## F on O's site in amorphous In-Ga oxide (In:Ga = 3:1), at an O site originally bonded to Ga at 1.91 Å, In at 2.20 Å, In at 2.21 Å, In at 2.33 Å
HISS results
remark: a learned potential made the glass; not checked against measurements; one site in one model
energy of reaction of ½F2 with the oxygen vacancy of charge 0 to give a filled site of charge +1 (Fermi level at the bottom of the conduction band, negative if energetically favourable): -5.04 eV
energy of reaction of ½F2 with the oxygen vacancy of charge +2 to give a filled site of charge +1 (Fermi level at the bottom of the conduction band, negative if energetically favourable): -4.54 eV

## F_O defect in a-In-Ga-Zn-O with a cation ratio of In:Ga:Zn = 3:1:1, threefold O site in the pristine host, with Zn at 1.91 Å and In at 2.02 and 2.03 Å
r2SCAN results
remark: a learned potential made the glass; not checked against measurements; one site in one model
energy of reaction of ½F2 with the oxygen vacancy of charge 0 to give a filled site of charge +1 (Fermi level at the bottom of the conduction band, negative if energetically favourable): -4.19 eV

## N on O's site in amorphous In-Ga-Zn oxide (In:Ga:Zn = 2:1:1), at an O site originally bonded to Ga at 1.79 Å, Zn at 1.93 Å, In at 2.08 Å
HSE06 results
remark: a learned potential made the glass; not checked against measurements, and a related check on crystals missed; one site in one model
energy of reaction of ½N2 with the oxygen vacancy of charge 0 to give a filled site of charge -1 (Fermi level at the bottom of the conduction band, negative if energetically favourable): 1.02 eV
energy of reaction of ½N2 with the oxygen vacancy of charge +2 to give a filled site of charge -1 (Fermi level at the bottom of the conduction band, negative if energetically favourable): 0.72 eV

## F_O defect in a-In-Ga-Zn-O with a cation ratio of In:Ga:Zn = 1:1:4, mean of the values at the individual sites
DD-PBE0 results
remark: a learned potential made the glass; not checked against measurements; the sites that gave a value needn't be typical
energy of reaction of ½F2 with the oxygen vacancy of charge 0 to give a filled site of charge +1 (Fermi level at the bottom of the conduction band, negative if energetically favourable): -3.96 eV
energy of reaction of ½F2 with the oxygen vacancy of charge +2 to give a filled site of charge +1 (Fermi level at the bottom of the conduction band, negative if energetically favourable): -5.17 eV

## substitutional Cl on the O site in amorphous In-Zn-O (In:Zn = 2:1), 4-fold O site, pre-defect distances 1.96/2.04 Å to Zn and 2.13/2.20 Å to In
r2SCAN results
remark: a learned potential made the glass; not checked against measurements; one site in one model
energy of reaction of ½Cl2 with the oxygen vacancy of charge 0 to give a filled site of charge +1 (Fermi level at the bottom of the conduction band, negative if energetically favourable): -2.33 eV
energy of reaction of ½Cl2 with the oxygen vacancy of charge +2 to give a filled site of charge +1 (Fermi level at the bottom of the conduction band, negative if energetically favourable): -1.24 eV

## F on O's site in amorphous In-Ga oxide (In:Ga = 1:2), at an O site originally bonded to Ga at 1.84 Å, In at 2.11 Å, In at 2.19 Å
r2SCAN results
remark: a learned potential made the glass; not checked against measurements; one site in one model
energy of reaction of ½F2 with the oxygen vacancy of charge 0 to give a filled site of charge +1 (Fermi level at the bottom of the conduction band, negative if energetically favourable): -4.24 eV
energy of reaction of ½F2 with the oxygen vacancy of charge +2 to give a filled site of charge +1 (Fermi level at the bottom of the conduction band, negative if energetically favourable): -5.30 eV

## substitutional N on the O site in amorphous Ga-Zn-O (Ga:Zn = 1:1), 4-fold O site, pre-defect distances 1.92/1.96 Å to Ga and 2.00/2.21 Å to Zn
DD-PBE0 results
remark: a learned potential made the glass; not checked against measurements, and a related check on crystals missed; one site in one model
energy of reaction of ½N2 with the oxygen vacancy of charge 0 to give a filled site of charge -1 (Fermi level at the bottom of the conduction band, negative if energetically favourable): -1.83 eV
energy of reaction of ½N2 with the oxygen vacancy of charge +2 to give a filled site of charge -1 (Fermi level at the bottom of the conduction band, negative if energetically favourable): -3.70 eV

## F_O defect in amorphous InGaZnO4 with a low mass density of 5.53 g cm⁻³, first shell of the O site before the defect is introduced: Ga at 1.91 Å, Zn at 2.01, 2.03 and 2.19 Å
DD-PBE0 results
remark: a learned potential made the glass; not checked against measurements; one site in one model
energy of reaction of ½F2 with the oxygen vacancy of charge 0 to give a filled site of charge +1 (Fermi level at the bottom of the conduction band, negative if energetically favourable): -4.52 eV
energy of reaction of ½F2 with the oxygen vacancy of charge +2 to give a filled site of charge +1 (Fermi level at the bottom of the conduction band, negative if energetically favourable): -5.14 eV

## N on O's site in amorphous In-Ga-Zn oxide (In:Ga:Zn = 1:2:1), at an O site originally bonded to Zn at 1.99 Å, In at 2.16 Å, Ga at 2.18 Å, In at 2.23 Å
HSE06 (relaxed in HSE06) results
remark: a learned potential made the glass; not checked against measurements, and a related check on crystals missed; one site in one model
energy of reaction of ½N2 with the oxygen vacancy of charge 0 to give a filled site of charge -1 (Fermi level at the bottom of the conduction band, negative if energetically favourable): 0.34 eV
energy of reaction of ½N2 with the oxygen vacancy of charge +2 to give a filled site of charge -1 (Fermi level at the bottom of the conduction band, negative if energetically favourable): -0.51 eV

## single F-for-O substitution in amorphous-phase In2O3, on the site of a host O formerly bound to In (2.05 Å), In (2.11 Å), In (2.20 Å) and In (2.23 Å)
HISS results
remark: a learned potential made the glass; not checked against measurements; one site in one model
energy of reaction of ½F2 with the oxygen vacancy of charge 0 to give a filled site of charge +1 (Fermi level at the bottom of the conduction band, negative if energetically favourable): -4.94 eV
energy of reaction of ½F2 with the oxygen vacancy of charge +2 to give a filled site of charge +1 (Fermi level at the bottom of the conduction band, negative if energetically favourable): -5.31 eV

## single N-for-O substitution in amorphous-phase Ga2O3, in place of an O atom that had three Ga nearest neighbors at 1.82, 1.91 and 1.95 Å
HISS results
remark: a learned potential made the glass; not checked against measurements, and a related check on crystals missed; one site in one model
energy of reaction of ½N2 with the oxygen vacancy of charge 0 to give a filled site of charge -1 (Fermi level at the bottom of the conduction band, negative if energetically favourable): -0.88 eV
energy of reaction of ½N2 with the oxygen vacancy of charge +2 to give a filled site of charge -1 (Fermi level at the bottom of the conduction band, negative if energetically favourable): -2.82 eV

## Cl_O defect in a-In-Ga-Zn-O with a cation ratio of In:Ga:Zn = 2:3:1, threefold O site in the pristine host, with Ga at 1.83 Å and In at 2.01 and 2.33 Å
DD-PBE0 results
remark: a learned potential made the glass; not checked against measurements; one site in one model
energy of reaction of ½Cl2 with the oxygen vacancy of charge 0 to give a filled site of charge +1 (Fermi level at the bottom of the conduction band, negative if energetically favourable): 0.10 eV
energy of reaction of ½Cl2 with the oxygen vacancy of charge +2 to give a filled site of charge +1 (Fermi level at the bottom of the conduction band, negative if energetically favourable): -2.63 eV

## N on O's site in amorphous In-Ga-Zn oxide (In:Ga:Zn = 1:1:2), at an O site originally bonded to Zn at 1.97 Å, Zn at 2.07 Å, In at 2.13 Å, In at 2.29 Å
DD-PBE0 results
remark: a learned potential made the glass; not checked against measurements, and a related check on crystals missed; one site in one model
energy of reaction of ½N2 with the oxygen vacancy of charge 0 to give a filled site of charge -1 (Fermi level at the bottom of the conduction band, negative if energetically favourable): -0.02 eV
energy of reaction of ½N2 with the oxygen vacancy of charge +2 to give a filled site of charge -1 (Fermi level at the bottom of the conduction band, negative if energetically favourable): -1.74 eV

## substitutional N on the O site in amorphous In-Ga-O (In:Ga = 1:1), threefold O site in the pristine host, with Ga at 1.81 Å and In at 2.05 and 2.21 Å
HSE06 results
remark: a learned potential made the glass; not checked against measurements, and a related check on crystals missed; one site in one model
energy of reaction of ½N2 with the oxygen vacancy of charge 0 to give a filled site of charge -1 (Fermi level at the bottom of the conduction band, negative if energetically favourable): 1.13 eV
energy of reaction of ½N2 with the oxygen vacancy of charge +2 to give a filled site of charge -1 (Fermi level at the bottom of the conduction band, negative if energetically favourable): 1.07 eV

## N on O's site in amorphous In-Ga-Zn oxide (In:Ga:Zn = 4:2:3), at an O site originally bonded to Ga at 1.88 Å, Zn at 2.05 Å, Zn at 2.06 Å, In at 2.41 Å
HSE06 (relaxed in HSE06) results
remark: a learned potential made the glass; not checked against measurements, and a related check on crystals missed; one site in one model
energy of reaction of ½N2 with the oxygen vacancy of charge 0 to give a filled site of charge -1 (Fermi level at the bottom of the conduction band, negative if energetically favourable): -0.70 eV
energy of reaction of ½N2 with the oxygen vacancy of charge +2 to give a filled site of charge -1 (Fermi level at the bottom of the conduction band, negative if energetically favourable): -1.21 eV

## N on O's site in amorphous In-Ga-Zn oxide (In:Ga:Zn = 2:1:2), at an O site originally bonded to Zn at 1.98 Å, In at 2.08 Å, In at 2.09 Å
r2SCAN results
remark: a learned potential made the glass; not checked against measurements, and a related check on crystals missed; one site in one model
energy of reaction of ½N2 with the oxygen vacancy of charge 0 to give a filled site of charge -1 (Fermi level at the bottom of the conduction band, negative if energetically favourable): 0.77 eV
energy of reaction of ½N2 with the oxygen vacancy of charge +2 to give a filled site of charge -1 (Fermi level at the bottom of the conduction band, negative if energetically favourable): 1.48 eV

## Cl_O defect in a-In-Ga-Zn-O with a cation ratio of In:Ga:Zn = 1:3:6, first shell of the O site before the defect is introduced: Ga at 1.84 Å, Zn at 1.99, 2.01 and 2.07 Å
r2SCAN results
remark: a learned potential made the glass; not checked against measurements; one site in one model
energy of reaction of ½Cl2 with the oxygen vacancy of charge 0 to give a filled site of charge +1 (Fermi level at the bottom of the conduction band, negative if energetically favourable): -2.54 eV
energy of reaction of ½Cl2 with the oxygen vacancy of charge +2 to give a filled site of charge +1 (Fermi level at the bottom of the conduction band, negative if energetically favourable): -2.25 eV

## N_O defect in a-In-Ga-Zn-O with a cation ratio of In:Ga:Zn = 4:1:1, first shell of the O site before the defect is introduced: Ga at 1.98 Å, In at 2.11, 2.23 and 2.43 Å
r2SCAN results
remark: a learned potential made the glass; not checked against measurements, and a related check on crystals missed; one site in one model
energy of reaction of ½N2 with the oxygen vacancy of charge +2 to give a filled site of charge -1 (Fermi level at the bottom of the conduction band, negative if energetically favourable): 1.70 eV

## substitutional Cl on the O site in amorphous In-Ga-O (In:Ga = 1:5), O site, d(O–Ga) = 1.91, 2.06, 2.07 Å and d(O–In) = 2.33 Å in the defect-free cell
r2SCAN results
remark: a learned potential made the glass; not checked against measurements; one site in one model; includes a lasting rearrangement of the glass
energy of reaction of ½Cl2 with the oxygen vacancy of charge 0 to give a filled site of charge +1 (Fermi level at the bottom of the conduction band, negative if energetically favourable): -2.16 eV
energy of reaction of ½Cl2 with the oxygen vacancy of charge +2 to give a filled site of charge +1 (Fermi level at the bottom of the conduction band, negative if energetically favourable): -2.01 eV

## substitutional N on the O site in amorphous Ga-Zn-O (Ga:Zn = 1:5), on the site of a host O formerly bound to Zn (1.89 Å), Zn (1.94 Å), Zn (1.96 Å) and Zn (2.19 Å)
DD-PBE0 results
remark: a learned potential made the glass; not checked against measurements, and a related check on crystals missed; one site in one model
energy of reaction of ½N2 with the oxygen vacancy of charge 0 to give a filled site of charge -1 (Fermi level at the bottom of the conduction band, negative if energetically favourable): 0.18 eV
energy of reaction of ½N2 with the oxygen vacancy of charge +2 to give a filled site of charge -1 (Fermi level at the bottom of the conduction band, negative if energetically favourable): -1.44 eV

## N on O's site in amorphous In-Ga-Zn oxide (In:Ga:Zn = 3:1:2), at an O site originally bonded to Ga at 1.95 Å, In at 2.08 Å, In at 2.19 Å, In at 2.27 Å
r2SCAN results
remark: a learned potential made the glass; not checked against measurements, and a related check on crystals missed; one site in one model
energy of reaction of ½N2 with the oxygen vacancy of charge 0 to give a filled site of charge -1 (Fermi level at the bottom of the conduction band, negative if energetically favourable): 0.85 eV
energy of reaction of ½N2 with the oxygen vacancy of charge +2 to give a filled site of charge -1 (Fermi level at the bottom of the conduction band, negative if energetically favourable): 0.04 eV

## substitutional N on the O site in amorphous In-Zn-O (In:Zn = 1:3), 4-fold O site, pre-defect distances 1.92/2.15 Å to Zn and 2.17/2.43 Å to In
HSE06 (relaxed in HSE06) results
remark: a learned potential made the glass; not checked against measurements, and a related check on crystals missed; one site in one model; includes a lasting rearrangement of the glass
energy of reaction of ½N2 with the oxygen vacancy of charge 0 to give a filled site of charge -1 (Fermi level at the bottom of the conduction band, negative if energetically favourable): 0.68 eV
energy of reaction of ½N2 with the oxygen vacancy of charge +2 to give a filled site of charge -1 (Fermi level at the bottom of the conduction band, negative if energetically favourable): 0.77 eV

## N on O's site in amorphous In-Ga-Zn oxide (In:Ga:Zn = 1:3:2), at an O site originally bonded to Ga at 1.86 Å, Ga at 1.89 Å, In at 2.19 Å
HSE06 results
remark: a learned potential made the glass; not checked against measurements, and a related check on crystals missed; one site in one model
energy of reaction of ½N2 with the oxygen vacancy of charge 0 to give a filled site of charge -1 (Fermi level at the bottom of the conduction band, negative if energetically favourable): -0.64 eV
energy of reaction of ½N2 with the oxygen vacancy of charge +2 to give a filled site of charge -1 (Fermi level at the bottom of the conduction band, negative if energetically favourable): -1.57 eV

## F on O's site in amorphous In-Ga-Zn oxide (In:Ga:Zn = 3:2:1), at an O site originally bonded to Ga at 1.88 Å, Zn at 1.98 Å, In at 2.36 Å, In at 2.58 Å
DD-PBE0 results
remark: a learned potential made the glass; not checked against measurements; one site in one model
energy of reaction of ½F2 with the oxygen vacancy of charge 0 to give a filled site of charge +1 (Fermi level at the bottom of the conduction band, negative if energetically favourable): -4.56 eV
energy of reaction of ½F2 with the oxygen vacancy of charge +2 to give a filled site of charge +1 (Fermi level at the bottom of the conduction band, negative if energetically favourable): -5.26 eV

## Cl_O defect in a-In-Ga-Zn-O with a cation ratio of In:Ga:Zn = 5:1:6, in place of an O atom that had three In nearest neighbors at 2.14, 2.20 and 2.21 Å
DD-PBE0 results
remark: a learned potential made the glass; not checked against measurements; one site in one model
energy of reaction of ½Cl2 with the oxygen vacancy of charge 0 to give a filled site of charge +1 (Fermi level at the bottom of the conduction band, negative if energetically favourable): -1.41 eV
energy of reaction of ½Cl2 with the oxygen vacancy of charge +2 to give a filled site of charge +1 (Fermi level at the bottom of the conduction band, negative if energetically favourable): -1.70 eV

## substitutional Cl on the O site in amorphous In-Zn-O (In:Zn = 5:1), mean of the values at the individual sites
HISS results
remark: a learned potential made the glass; not checked against measurements; the sites that gave a value needn't be typical
energy of reaction of ½Cl2 with the oxygen vacancy of charge +2 to give a filled site of charge +1 (Fermi level at the bottom of the conduction band, negative if energetically favourable): -2.11 eV
energy of reaction of ½Cl2 with the oxygen vacancy of charge 0 to give a filled site of charge +1 (Fermi level at the bottom of the conduction band, negative if energetically favourable): -2.86 eV

## N on O's site in amorphous In-Ga oxide (In:Ga = 2:1), at an O site originally bonded to Ga at 1.83 Å, In at 2.03 Å, In at 2.11 Å
DD-PBE0 results
remark: a learned potential made the glass; not checked against measurements, and a related check on crystals missed; one site in one model
energy of reaction of ½N2 with the oxygen vacancy of charge 0 to give a filled site of charge -1 (Fermi level at the bottom of the conduction band, negative if energetically favourable): 0.52 eV
energy of reaction of ½N2 with the oxygen vacancy of charge +2 to give a filled site of charge -1 (Fermi level at the bottom of the conduction band, negative if energetically favourable): 0.24 eV

## substitutional N on the O site in amorphous Ga-Zn-O (Ga:Zn = 2:1), on a threefold-coordinated O site with Ga (1.84, 1.88 Å) and Zn (1.96 Å) neighbors in the pristine host
r2SCAN results
remark: a learned potential made the glass; not checked against measurements, and a related check on crystals missed; one site in one model
energy of reaction of ½N2 with the oxygen vacancy of charge 0 to give a filled site of charge -1 (Fermi level at the bottom of the conduction band, negative if energetically favourable): -0.63 eV
energy of reaction of ½N2 with the oxygen vacancy of charge +2 to give a filled site of charge -1 (Fermi level at the bottom of the conduction band, negative if energetically favourable): -1.23 eV

## F on O's site in amorphous In-Zn oxide (In:Zn = 1:2), at an O site originally bonded to Zn at 1.88 Å, Zn at 1.92 Å, Zn at 1.94 Å, Zn at 2.12 Å
HISS results
remark: a learned potential made the glass; not checked against measurements; one site in one model
energy of reaction of ½F2 with the oxygen vacancy of charge 0 to give a filled site of charge +1 (Fermi level at the bottom of the conduction band, negative if energetically favourable): -4.79 eV
energy of reaction of ½F2 with the oxygen vacancy of charge +2 to give a filled site of charge +1 (Fermi level at the bottom of the conduction band, negative if energetically favourable): -4.51 eV

## N_O defect in a-In-Ga-Zn-O with a cation ratio of In:Ga:Zn = 1:4:1, in place of an O atom that had three Ga nearest neighbors at 1.85, 1.91 and 2.01 Å
HSE06 (relaxed in HSE06) results
remark: a learned potential made the glass; not checked against measurements, and a related check on crystals missed; one site in one model
energy of reaction of ½N2 with the oxygen vacancy of charge 0 to give a filled site of charge -1 (Fermi level at the bottom of the conduction band, negative if energetically favourable): -0.33 eV
energy of reaction of ½N2 with the oxygen vacancy of charge +2 to give a filled site of charge -1 (Fermi level at the bottom of the conduction band, negative if energetically favourable): -0.46 eV